crystal; symmetry; method; mean electron effective mass [electron masses]
CoSO4; F-43m; r2SCAN+U; 4.80
Y₂Si₃O₃N₄; No. 113; r2SCAN meta-GGA; 0.75
K3Tl3NiF8; R-3m; r2SCAN+U; 1.20
Rh2Zr2O7; Fd-3m; r2SCAN meta-GGA; 0.96
Ba₄ZrO₆; No. 167; r2SCAN meta-GGA; 5.70
CuGaAl₄Se₈; No. 111; r2SCAN meta-GGA; 0.33
Cs₂Li₂B₂P₄O₁₅; No. 2; r2SCAN meta-GGA; 0.54
CsGaUS₄; No. 11; r2SCAN+rVV10; 5.40